LaNiZnGa2 [I-4m2] by MACE-MPA-0 (machine-learned potential) => formation energy -0.51 eV/atom
BiSb$_3$STe$_5$ [Pm] by rev-vdW-DF2 => formation energy -0.20 eV/atom
Cd$_4$MgTe$_2$S$_3$ [Cm] by PET-OMat-S (machine-learned potential) => formation energy -0.67 eV/atom
Be$_2$HgCdTe$_4$ [P3m1] by HSE06 hybrid DFT => formation energy -0.36 eV/atom
AlCu$_2$Ag [P$\bar{6}$m2] by RPA@r2SCAN => formation energy -0.04 eV/atom
Ag$_8$ScZr [P4/m] by MS0 => formation energy -0.21 eV/atom
Na3InI5Cl [P1] by r2SCAN meta-GGA => formation energy -1.33 eV/atom
WMoSc$_4$N$_8$ [F222] by r2SCAN meta-GGA => formation energy -1.31 eV/atom